Computed values

We ran r2SCAN meta-GGA on Sr2NiAg [Amm2] and found that its unscreened Drude plasma energy is 3.57 eV, its unscreened plasma energy (minimum over polarisation directions) is 2.74 eV, its energy of the lowest plasmon mode is 5.06 eV, its LSPR quality factor −ε′/ε″ (λ = 633 nm) is 0.31, its solar absorptance at zero transmittance is 44 % and its luminous transmittance T_lum for a 10 nm thin film is 34 %.

When NiZnP [F-43m] is calculated with r2SCAN meta-GGA, the unscreened Drude plasma energy is 6.48 eV, the energy of the lowest plasmon mode is 1.74 eV, the spectral width of the transmission window above the plasmon is 0.00 eV, the solar absorptance at zero transmittance is 41 %, the luminous transmittance T_lum for a 10 nm thin film is 43 % and the mean imaginary part of the interband dielectric function from 800 to 2500 nm is 4.8.